DFT results

Crystal; Space group; Case; Method; Remark; Result
Mn(CO)₃⁻ + I dissociation channel of electron attachment to an isolated MnI(CO)₃ molecule; -; -; r2SCAN-D4//ωB97X-D3(BJ); "not checked against measurements; the double hybrid and the other functionals disagree; a ground state's spin is unsure"; thermochemical threshold E_th(0 K) 1.43 eV
gallium- and lutetium-codoped wurtzite AlN, with 8.33% and 8.33% of cation sites occupied, respectively; -; single-domain, fully relaxed Al₄₀Ga₄Lu₄N₄₈ supercell, one special quasi-random structure; PBEsol; not checked against measurements; "elastic stiffness constant C11 339 GPa; elastic stiffness constant C12 135 GPa; elastic stiffness constant C13 113 GPa; elastic stiffness constant C33 313 GPa; elastic stiffness constant C44 98 GPa"
InGaZnO₄ (indium gallium zinc oxide); #10; Hᵢ–Oᵢ, cation-ordered structure, total magnetic moment 0 μB for q = +1 and 1 μB for q = 0, metastable configuration at q = +1; HSE06; "a lower electronic state was found; one charge is never the lowest (negative U); one vibration describes it poorly; such barriers missed their lab check, and real ones can be far lower"; "E_b,n (classical, CC diagram, q = +1 before capture) 1.19 eV; classical hole trapping barrier from configuration-coordinate potential energy curves, defect charge 0 before capture 0.36 eV"
intermetallic NiAl; #221; Pᵢ center; r2SCAN; "not checked against measurements; may not be converged with the cell's size; may depend on the cell's size"; "defect formation energy relative to the lowest-energy P site at the Ni-rich limit where a native defect becomes spontaneous 4.33 eV; defect formation energy relative to the lowest-energy P site at the Al-rich limit where a native defect becomes spontaneous 3.30 eV; formation energy relative to the most stable P site, at the midpoint of the chemical potential range 3.81 eV"
gas-phase reaction HF + Si(O)(OSiH3)2 → SiF(OH)(OSiH3)2; -; "second reactant: a molecular model of a silanone, which is an Si=O; surface modeled: silica"; ωB97X-D3(BJ); -; "d(H–F) of the broken bond in the product 2.90 Å; H–F Mayer bond order in the product (broken bond) 0.00; H-O distance in the product (new bond) 0.96 Å; MBO of the newly formed H–O bond in the product 0.93; Si-F distance in the product (new bond) 1.59 Å; MBO of the newly formed Si–F bond in the product 1.17"
reaction Sc(MeCp)2* → Sc(cyclo[C(CH2)CHCHCHCH])(MeCp)* + H* on Al/Sc-terminated Al3Sc(111); -; -; rev-vdW-DF2; this method puts whole depositions too far uphill; ΔE_r (each adsorbed species calculated separately) 0.07 eV
Rh; -; rhodium-vacancy-assisted migration of rhodium-site rhenium, path: the lowest for long-range travel; r2SCAN; "a rival form or path lies close; the same calculation in PBEsol missed its lab check"; "migration volume ΔV_m = ∂E_m/∂P 3.1 Å³; biaxial strain sensitivity of the activation energy for migration, (111) plane, tension positive, signed minimum over orientations -104 meV/%; strain derivative of the migration barrier for biaxial strain in the (111) plane (tensile positive), maximum over orientations -56 meV/%; minimum strain derivative of the migration barrier over orientations, uniaxial stress along [100] (tensile strain positive) -128 meV/%; max. dE_m/dε over orientations (uniaxial stress ∥ [100], tensile ε > 0) 32 meV/%"
β-Si3N4(0001) with 6.0 NH2 and 6.0 NH per nm²; -; "band of the N-H stretch of hydrogen-bonded NH2 bonded to two Si (the lower in wavenumber of 2 such; one mode per cell) at the reacting site after the step N-H* + MoF6 → N-MoF5* + HF, 1.5 nm² cell"; r2SCAN+rVV10; "not checked against measurements; the product may have lower forms"; I_IR per cell (E ⊥ surface) 6.3 km/mol
layered hexagonal (held flat) Al0.67Sc0.33N with Mg on 4.17% of the cation sites and O on 4.17% of the anion sites; -; stress-free, one quasi-random Al30Sc16Mg2N46O2 cell; r2SCAN+rVV10; not checked against measurements; energy difference from the wurtzite phase, E − E_wurtzite 63.9 meV per formula unit
Pd; #225; Nᵢ center, NH₃ and H₂ partial pressures of 1 bar each, compound formation neglected; PBEsol on rescaled r2SCAN geometries; "the same calculation in r2SCAN missed its lab check on heats of solution; run without spin, though r2SCAN would give the crystal moments"; "log10 of the nitrogen solubility (atoms per host atom) at 100 °C -25.6; log10 of the nitrogen solubility (atoms per host atom) at 400 °C -13.5; log10 of the nitrogen solubility (atoms per host atom) at 800 °C -7.7"
two-atom system of uncharged Ti and Os in free space; -; lowest state found, impact parameter b = 0, vs. E_cm; scalar-relativistic PBE0; not checked against measurements; "minimum internuclear distance at a collision energy of 300 eV 0.841 Å; minimum internuclear distance at a collision energy of 1000 eV 0.628 Å; minimum internuclear distance at a collision energy of 3000 eV 0.4496 Å"
Hf₀.₅Zr₀.₅O₂ (polar orthorhombic Pca2₁) doped with Ba on 6.25% of the cation sublattice and charge-balanced by vacancies on 3.12% of O sites; -; biaxially strained (-2%) (001) film, one Hf₁₅Zr₁₅Ba₂O₆₂ special quasi-random supercell, monodomain state, direction 1 the long axis and direction 3 the polar axis, with P measured from fluorite; LDA; "not checked against measurements; functionals disagree widely"; e33 -1.35 C/m2